Simulation summary

- NiS2 in Fd-3m, (110) surface, no spin: r2SCAN+rVV10 surface energy σ 0.77 J m-2
- AsNiTi in F-43m, (3 3 1)-oriented surface, NM calculation: r2SCAN+rVV10 surface energy σ 1.52 J m-2
- AlCa6O2Sb in P4/mmm, (1 0 0)-oriented surface: r²SCAN surface energy σ 0.90 J m-2
- Au2Yb in I4/mmm, (1 1 0)-oriented surface: r2SCAN+rVV10 surface energy σ 1.07 J m-2
- CdPt2Sr2 in Immm, (1 1 2)-oriented surface: GGA-PBE surface energy σ 0.61 J m-2
- CeCoSi in P4/nmm, (001) surface: GGA-PBE surface energy σ 0.62 J m-2
- B2 PdSc, (1 1 0)-oriented surface: r2SCAN+rVV10 surface energy σ 1.49 J m-2
- As2GePbPd4 in Imm2, (1 2 1)-oriented surface: r2SCAN+rVV10 surface energy σ 1.08 J m-2